Simulation summary

1. amorphous InGaZnO4 of low density (5.53 g/cm³), Ga atom (bonded to 4 O at 1.82 to 1.94 Å), defect-free, quenched sample 2: HSE06 on r²SCAN geometries (remark: such values missed their lab check; a learned potential made the glass) gallium-71 quadrupolar coupling C_Q 18.3 MHz